First-principles data

Q: What does r2SCAN meta-GGA give for an interstitial H atom neighboring an interstitial H atom (H(i)–H(i)) in A-lanthana (charge 0, C2h symmetry, local vibrational mode: the highest of 4, mainly a stretch of H-H)?
A: The anharmonic fundamental wavenumber (along this mode alone) is 3965 cm-1, the anharmonic first-overtone wavenumber is 7660 cm-1, the anharmonic fundamental wavenumber (with D in place of both H) is 2860 cm-1, the anharmonic H/D wavenumber ratio is 1.386 and the anharmonic change of the wavenumber (from the harmonic one) is -6.2 %.